Computed values

Compound  Case  Method  Remark  Valence band maximum relative to the vacuum above (at K) [eV]  Share of the valence band maximum on layer 1 from the bottom [%]  Share of the valence band maximum on layer 2 from the bottom [%]  Conduction band minimum relative to the vacuum above (at K) [eV]  Share of the conduction band minimum on layer 1 from the bottom [%]  Share of the conduction band minimum on layer 2 from the bottom [%]
antiparallel bilayer of H-WTe2 in AbA CbC stacking  registry given bottom first, anions in caps  rev-vdW-DF2 with spin-orbit coupling  not checked against measurements  -4.639  50  50  -3.840  50  50